DFT results

When GaB$_2$N$_2$As [Cm] is calculated with PET-MAD-S 1.6+D3(BJ) (machine-learned potential), the heat of formation is -0.3 eV atom⁻¹.

When B1 zinc monoxide (110) (7.6 Å thick film) is calculated with rigid-ion Morse (force field), the surface formation energy is 1.9 J/m2.

When Mg5ZnO6 [P-4m2] is calculated with r2SCAN, the computed band gap E$_g$ is 2.8 eV.

We ran rev-vdW-DF2 on a two-dimensional (2D) nanosheet of PtSSe [P2$_1$/m] (3L) and found that its computed smallest direct gap is 0.605 eV.

We ran LDA on silicon incorporated on the arsenic sublattice (site 2 of 4) in In$_5$AlP$_2$As$_4$ [Pm] (sublattice concentration 1/8) (remark: doubtful: it includes the strain energy of another functional's geometry) and found that its substitutional energy is 1.5 eV.

We ran PBE on ScAg$_2$ [I4/mmm] and found that its average volume per atom is 19 Å^3/atom.

We ran rSCAN on the (11-20) surface of GaAlSb2 [R3m] (11.0 Å film) (remark: doubtful: it includes the strain energy of another functional's geometry) and found that its surface formation energy is 0.6 J/m2.

When a neutral missing germanium atom in ordered Sn$_{0.5}$Ge$_{0.5}$O$_2$ [Pmn2$_1$] (24-atom supercell, referenced to the pure elements) is calculated with PET-OMat-S (machine-learned potential), the E$_f$ is 10.8 eV.

When ordered Zr$_{0.5}$Ti$_{0.5}$N (11$\bar{2}$0) [R$\bar{3}$m] (7.8 Å thick film) is calculated with PBEsol, the average nearest-neighbor distance is 2.057 angstrom, the extent of the slab's atomic coordinates along the surface normal is 6.102 angstrom and the minimum interatomic distance is 1.957 angstrom.

We ran PBE on the (100) surface of ZrCuSiAs [P4/nmm] (3.6 Å film) and found that its density of states N(E) averaged over approximately E$_F$ ± 0.2 eV is 0.645 states/eV per atom.

When the (010) surface of NbAs2 [C2/m] (3.4 Å film) is calculated with PBE, the surface formation energy is 1.1 J/m2.

We ran LDA on ordered In$_3$Te$_{3.5}$Se$_{0.5}$ [Pm] (middle pair) and found that its density of states N(E) averaged over approximately E$_F$ ± 0.4 eV is 0.267 states/eV per atom.